DFT results

| Compound | Space group | Functional | Remark | Result |
|---|---|---|---|---|
| KTlCo₂Cl₆ | C2/c | r2SCAN+U+rVV10 | - | energy above the convex hull 65 meV/atom; ρ 3.36 g cm⁻³; formation energy with SOC -1.252 eV atom⁻¹ |
| Co₂Ni | P3̄m1 | DFT (r2SCAN) | - | G 107 GPa; Young's modulus 276 GPa; Poisson's coefficient ν 0.30; ρ 9.20 g cm⁻³; inverse volume compressibility 225 GPa; A^U 1.1 |
| Gd₂NBr₂ | P3̄m1 | r2SCAN+rVV10 | - | magnetic moment 2.92 μ_B/atom |
| SrCuAs₂ | P4/nmm | DFT (r2SCAN) | - | real part of the dielectric function at 633 nm -3.2; imaginary part of the relative permittivity at 633 nm 2.0 |
| ZnIn2Ga6 | P2/m | DFT (r2SCAN) | metallic, and in good metals electrons carry most of the heat | B/G 4.11; longitudinal sound velocity vL 3.29 km s⁻¹; transverse sound velocity 1.41 km s⁻¹; Debye velocity 1.59 km s⁻¹; characteristic Debye temperature Θ 176 K; lower limit of lattice thermal conductivity 0.47 W/mK |
| Mn₂IrTe₆ | P3̄1m | r2SCAN+rVV10 | - | compression modulus 41 GPa |
| As₂Se₂S | R3m | r2SCAN+rVV10 | - | principal EFG component Vzz at the S site -5.31 ×10²¹ V/m²; asymmetry parameter of the electric field gradient at S 0.00; abs(CQ) for S 8.92 MHz; highest pure quadrupole resonance frequency of sulfur 4.46 MHz |
| CoReO₄ | Cmmm | r2SCAN+U | - | E(VB) − E(VB−1) in the spin channel of the valence-band maximum 0.61 eV |
| ordered Y₃PtTe₁.₅Se₀.₅ | C2/m | r2SCAN+rVV10 | - | average volume of yttrium atoms by Bader partitioning 16.2 Å3; average volume of platinum atoms by Bader partitioning 36.4 Å3; average volume of tellurium atoms by Bader partitioning 40.3 Å3; average volume of selenium atoms by Bader partitioning 32.6 Å3 |
| SrLaON | Pbcm | hybrid DFT (HSE06) | - | theoretical energy gap 2.07 eV |
| V₄Mo₃Ru | Pmmm | DFT (r2SCAN) | - | Drude plasma frequency 5.86 eV; vF,rms 6.06 ×10⁵ m/s; ρ0λ product 9.60 ×10⁻¹⁶ Ω m²; minimum unscreened plasma frequency 5.36 eV; ħω_p (max) 6.22 eV; ρλ along the most favorable axis 8.48 ×10⁻¹⁶ Ω m² |
| Sr₃CrSbO₇ | I4mm | r2SCAN+U | - | magnetic moment 0.00 μ_B/atom |
| La₄Ni₃Rh | Pmm2 | DFT (r2SCAN) | - | Drude plasma frequency 3.90 eV; vF,rms 4.40 ×10⁵ m/s; ρ0λ product 15.0 ×10⁻¹⁶ Ω m²; minimum unscreened plasma frequency 2.72 eV; ħω_p (max) 4.42 eV; ρλ along the most favorable axis 11.8 ×10⁻¹⁶ Ω m² |
| V₂B | Fddd | DFT (r2SCAN) | - | reflectance at 450 nm 55 %; reflectance at 550 nm 58 %; reflectance at 633 nm 58 %; reflectance at 650 nm 59 % |
| Ba₂BiSbO₆ | Pn3̄ | DFT (r2SCAN) | - | theoretical lowest direct energy gap with spin–orbit effects 2.15 eV |
| Ta₂FeCoIr₂Zn₂ | P4̄m2 | DFT (r2SCAN) | - | average Ta Bader charge 1.39 e; average Fe Bader charge -0.02 e; average Co Bader charge -0.17 e; average Ir Bader charge -1.59 e; average Zn Bader charge 0.29 e |
| Ba₃MgGa | Cmcm | r2SCAN+rVV10 | - | wavelength of the dip in reflectivity 610 nm; minimum reflectance of the dip 52 % |
| K₂LiPaO₄ | P2/m | DFT (r2SCAN) | - | average volume of potassium atoms by Bader partitioning 18.1 Å3; average volume of lithium atoms by Bader partitioning 3.7 Å3; average volume of protactinium atoms by Bader partitioning 16.3 Å3; average volume of oxygen atoms by Bader partitioning 16.7 Å3 |
| Y₂Ru₅ZnB₂ | P4/mbm | DFT (r2SCAN) | - | volume 14.0 A^3/atom |
| LiScVF₆ | P4₂nm | r2SCAN+U | - | magnetic Curie temperature 0.35 K; magnetic transition temperature (MFA) 0.83 K; ΘCW 0.83 K; spin-wave bandwidth 0.36 meV |
| beta-gallium oxyhydroxide | - | DFT (r2SCAN) | - | effective electron mass in the a direction 0.30 m₀; electron effective mass along c 0.31 m₀; b-axis electron effective mass 0.35 m₀ |
| YbPt | Pnma | DFT (r2SCAN) | - | density of states at the Fermi level with spin-orbit coupling 2.62 per eV per atom |
| Rb₂BaMgF₆ | P2₁/c | hybrid DFT (HSE06) | - | theoretical smallest direct gap 8.50 eV; theoretical fundamental gap including spin–orbit effects 8.41 eV |
| SrRu3O12 | R3c | DFT (r2SCAN) | - | volume magnetization μ0M 0.073 T; spin polarization at the Fermi level 100 % |
| C10H17N5O5 | P21 | hybrid DFT (HSE06) | - | theoretical energy gap 5.22 eV |
| LaIr2P2 | I4/mmm | DFT (r2SCAN) | - | hyperbolic window width 0.00 eV; average interband ε₂ between 800 and 2500 nm 22 |
| Ca₂LaYSe₄ | P2/m | r2SCAN+rVV10 | - | real part of the dielectric function at 633 nm 1.2; imaginary part of the relative permittivity at 633 nm 1.8 |
| Y4ZnInAl2 | R-3m | DFT (r2SCAN) | - | Y 4d orbital occupancy per atom 2.3; band center ε_4d − EF of occupied Y states -1.93 eV; Zn 3d orbital occupancy per atom 9.9; band center ε_3d − EF of occupied Zn states -7.28 eV; In 5s orbital occupancy per atom 1.1; band center ε_5s − EF of occupied In states -6.01 eV |
| WRh₂Pt | I4/mmm | DFT (r2SCAN) | - | W 5d PDOS at EF (states/eV/W atom) 0.55; Rh 4d PDOS at EF (states/eV/Rh atom) 0.73; Pt 5d PDOS at EF (states/eV/Pt atom) 0.65 |
| RbNaAgCl₃ | P2₁/m | r2SCAN+rVV10 | - | principal EFG component Vzz at the Rb site 2.00 ×10²¹ V/m²; asymmetry parameter of the electric field gradient at Rb 0.42; abs(CQ) for Rb 6.45 MHz; highest pure quadrupole resonance frequency of rubidium 3.32 MHz; principal EFG component Vzz at the Na site -0.39 ×10²¹ V/m²; asymmetry parameter of the electric field gradient at Na 0.86 |
| Ti2NbAs2 | P4/mbm | DFT (r2SCAN) | - | Ti 3d PDOS at EF (states/eV/Ti atom) 0.73; Nb 4d PDOS at EF (states/eV/Nb atom) 1.04; As 4s PDOS at EF (states/eV/As atom) 0.015; As 4p PDOS at EF (states/eV/As atom) 0.12 |
| Y₈MgS₄ | I4/m | r2SCAN+rVV10 | - | reflectance at 450 nm 40 %; reflectance at 550 nm 41 %; reflectance at 633 nm 45 %; reflectance at 650 nm 45 % |